formula	symmetry	system	functional	remark	result
Cd4ZnSSe4	#160	neutral Vac_Cd center (site 4 of 4), 30-atom cell	GGA-PBEsol	doubtful: the moment doesn't fit the electron count, so bands are partly filled on this k-mesh	net spin magnetization integrated over the cell 0.817 Bohr magnetons; max. atomic spin moment ms 0.211 Bohr magnetons
Sn2F3Cl	#198	neutral Vac_Cl center, 24-atom cell	GGA-PBEsol	-	net spin magnetization integrated over the cell 0.974 Bohr magnetons; max. atomic spin moment ms 0.026 Bohr magnetons
Zn2TiO4	Imma	Ga substituting for Zn (4-fold site), 1 in 8	PBEsol+U	doubtful	net spin magnetization integrated over the cell 0.496 Bohr magnetons; max. atomic spin moment ms 0.336 Bohr magnetons
rhombohedral Ba2BiTaO6	-	Lu_Ta center, 1 in 4	HSE03	doubtful	net spin magnetization integrated over the cell 0.250 Bohr magnetons; max. atomic spin moment ms 0.029 Bohr magnetons
CuTiO3 (copper titanium oxide)	#2	N_O center (site 3 of 3), 1 in 18	r²SCAN	-	net spin magnetization integrated over the cell 1 Bohr magnetons; max. atomic spin moment ms 0.660 Bohr magnetons
Pd-Ni-Sn compound Pd9NiSn2	#123	Al_Sn center, 1 in 4	HISS	doubtful: the cells may be in different spin or electronic states, so their differences needn't come from the stated change	net spin magnetization integrated over the cell 3.644 Bohr magnetons
Ta3CrSe8 (tantalum chromium selenide)	#187	Sb_Ta center (site 2 of 2), 1 in 9	HSE	not the ground state; doubtful	net spin magnetization integrated over the cell 12.9 Bohr magnetons
LiVN2	I-42d	neutral V-on-Li antisite, 40-atom cell	GGA-PBEsol	-	net spin magnetization integrated over the cell 3.926 Bohr magnetons; max. atomic spin moment ms 1.123 Bohr magnetons
tau-MnAl	#123	Fe_Mn center, 1 in 16	r²SCAN+rVV10	doubtful: the k-mesh, or the interpolation on it, may be too coarse	net spin magnetization integrated over the cell 42.46 Bohr magnetons
GeSe2	#12	I_Se center, 1 in 24	r²SCAN	doubtful: the moment doesn't fit the electron count, so bands are partly filled on this k-mesh	net spin magnetization integrated over the cell 0.750 Bohr magnetons; max. atomic spin moment ms 0.086 Bohr magnetons
CuBC4N4	P-43m	Sb substituting for C, 1 in 16	GGA-PBEsol	doubtful	net spin magnetization integrated over the cell 0.334 Bohr magnetons; max. atomic spin moment ms 0.075 Bohr magnetons
InSnVBr6 (indium tin vanadium bromide)	#149	S_Br center, 1 in 18	r²SCAN	-	net spin magnetization integrated over the cell 5 Bohr magnetons; max. atomic spin moment ms 1.979 Bohr magnetons
rutile SnO2	-	Na_Sn center, 25% Na	PBEsol+SOC	doubtful: a missing or small moment may come from starting with too little spin, or none	net spin magnetization integrated over the cell 0.000 Bohr magnetons; max. atomic spin moment ms 0.000 Bohr magnetons
melilite Sr2CoGe2O7	-	Cu_Co center, 1 in 4	r²SCAN	-	net spin magnetization integrated over the cell 10 Bohr magnetons; max. atomic spin moment ms 2.571 Bohr magnetons
Ge2N2O	#8	Li_Ge center, 1 in 12	r²SCAN+D3(BJ)-ATM	-	net spin magnetization integrated over the cell 3 Bohr magnetons; max. atomic spin moment ms 0.692 Bohr magnetons
Mg3CdS4 (magnesium cadmium sulfide)	#215	Ga_Cd center, 1 in 8	HSE	doubtful	net spin magnetization integrated over the cell 1 Bohr magnetons